Simulation summary

Formula  Symmetry  Case  Theory  Result
In$_2$GaAs$_2$Sb(11$\bar{2}$0) surface  P3m1, No. 156  4.3 Å thick  PBEsol  mean distance to the nearest neighbour 2.544 Å; distance between the film's outermost nuclei 3.163 Å; shortest distance between two atoms 2.406 Å
NbSSe  P63mc  sheet, 3 layers  PBE+D3(BJ)  mean distance to the nearest neighbour 2.510 Å; height between the outermost atoms 15.58 Å; mean spacing of the layers 6.167 Å
ordered Zr$_{0.5}$Ti$_{0.5}$Si$_2$(0 1 0) surface  Amm2, No. 38  3.6 Å thick  PBE  mean distance to the nearest neighbour 2.434 Å; distance between the film's outermost nuclei 4.870 Å; shortest distance between two atoms 2.331 Å
Co$_3$Cu$_3$Al$_2$ intermetallic  R$\bar{3}$m, No. 166  (10$\bar{1}$0) surface, 3.5 Å thick  PBEsol  mean distance to the nearest neighbour 2.324 Å; distance between the film's outermost nuclei 3.188 Å; shortest distance between two atoms 2.256 Å
CuAl$_3$ intermetallic  P$\bar{3}$m1, No. 164  (10$\bar{1}$0) surface, 4.8 Å thick  PBEsol  mean distance to the nearest neighbour 2.547 Å; distance between the film's outermost nuclei 2.774 Å; shortest distance between two atoms 2.482 Å
hcp Y  P63/mmc  (11-20) surface, 9.0 Å film  PBEsol  mean distance to the nearest neighbour 3.416 Å; distance between the film's outermost nuclei 7.000 Å; shortest distance between two atoms 3.411 Å
RuNiGe2  P21  (100) surface, 4.8 Å film  PBE  mean distance to the nearest neighbour 2.429 Å; distance between the film's outermost nuclei 3.250 Å; shortest distance between two atoms 2.411 Å
ordered Ga$_{1.5}$Al$_{1.5}$As$_{1.5}$Sb$_{0.5}$Bi(0 1 0) surface  Cm, No. 8  6.4 Å thick  PBE  mean distance to the nearest neighbour 2.551 Å; distance between the film's outermost nuclei 5.113 Å; shortest distance between two atoms 2.475 Å
platinum palladium telluride (PtPdTe$_4$)  P2$_1$/c, No. 14  (0 0 1) surface, 9.9 Å thick  PBEsol  mean distance to the nearest neighbour 2.679 Å; distance between the film's outermost nuclei 8.369 Å; shortest distance between two atoms 2.656 Å
Co3Se4  C2/m  (001) surface, 10.6 Å film  PBEsol  mean distance to the nearest neighbour 2.270 Å; distance between the film's outermost nuclei 9.826 Å; shortest distance between two atoms 2.216 Å
ordered In$_{0.75}$Ga$_{0.25}$Te$_{0.25}$Se$_{0.75}$  Cm, No. 8  nanosheet, 2-layer slab  PBE+D3(BJ)  mean distance to the nearest neighbour 2.623 Å; height between the outermost atoms 13.91 Å; mean spacing of the layers 8.407 Å
Nb$_2$CN(11$\bar{2}$0) surface  R$\bar{3}$m, No. 166  4.7 Å thick  PBEsol  mean distance to the nearest neighbour 2.136 Å; distance between the film's outermost nuclei 3.167 Å; shortest distance between two atoms 2.075 Å